Simulation summary

Crystal & Space group & System & Functional & Net spin moment of the cell [μB] & Largest spin moment on one atom [μB] \\
\hline
OsK2Cs2O4 & No. 12 & substitutional In on the Os site, 1 in 4 & r²SCAN & 5 & 0.841 \\
YScO3 & Imma & Ba substituting for Y, 25% Ba & LMBJ & 1 & 0.744 \\
GaInLi2Se4 & No. 82 & neutral missing In atom, 40-atom cell & HLE17 & 1 & 0.437 \\
rhombohedral AlBiO3 & - & substitutional Pt on the Bi site, 1 in 8 & r2SCAN+rVV10 & 1 & 0.492 \\